Within r2SCAN+rVV10, orthorhombic FrEuZnTe3 [Cmcm] is found to have a modulus of the Eu atomic spin moment with SO coupling of 6.54 μB.
Within r2SCAN, orthorhombic Mg2Sn5 [Pmmn] is found to have a Fermi-level density of states g(E_F) in the presence of SOC of 0.42 per eV per atom.